Computed values

niobium molybdenum silicide (NbMoSi) (space group P-62m, hexagonal), (10-10) surface, 17.9 Å film | r²SCAN | surface energy γ: 2.83 J m-2
Sc2Ir6B (space group Fm-3m), (111) surface, 4.6 Å film | PET-OMAD-S (machine-learned potential) | surface energy γ: 2.42 J m-2
scandium titanium nitride (Sc<sub>4</sub>TiN<sub>5</sub>) (space group I4/mmm, tetragonal), (1 1 0) surface, 6.6 Å film | PET-OMAD-S (machine-learned potential) | surface energy γ: 1.34 J m-2
V3Mn (space group Fm-3m), (110) surface, 4.1 Å film | r²SCAN | surface energy γ: 2.88 J m-2
vanadium niobium oxide (VNbO<sub>4</sub>) (space group Cmm2, orthorhombic), (0 1 0) surface, 10.0 Å film | GGA-PBEsol | surface energy γ: 0.58 J m-2
LaPdAuIn (space group R3m), (11-20) surface, 4.7 Å film | r²SCAN | surface energy γ: 0.92 J m-2
indium aluminum selenide (InAlSe<sub>2</sub>) (space group P-1, triclinic), (0 1 0) surface, 15.1 Å film | DFT-LDA (remark: doubtful: it includes the strain energy of another functional's geometry) | surface energy γ: 0.28 J m-2
intermetallic YNi<sub>2</sub>Ga (space group P6<sub>3</sub>/mmc, hexagonal), (11-20) surface, 10.2 Å film | GAM (remark: doubtful: it includes the strain energy of another functional's geometry) | surface energy γ: 1.47 J m-2
magnesium ruthenium iridium germanide (MgRuIrGe) (space group F-43m, cubic), (1 1 0) surface, 4.3 Å film | WC (remark: doubtful: it includes the strain energy of another functional's geometry) | surface energy γ: 1.68 J m-2
intermetallic HfPdIn (space group P-62m, hexagonal), (10-10) surface, 19.7 Å film | HISS (remark: doubtful: it includes the strain energy of another functional's geometry) | surface energy γ: 1.88 J m-2
Sc2MnRh3 (space group Cmmm), (010) surface, 6.6 Å film | HSE (remark: doubtful: it includes the strain energy of another functional's geometry) | surface energy γ: 2.02 J m-2
In2 Se1 Te1 (space group R-3m, rhombohedral), (11-20) surface, 6.4 Å film | GGA-PBEsol | surface energy γ: 0.40 J m-2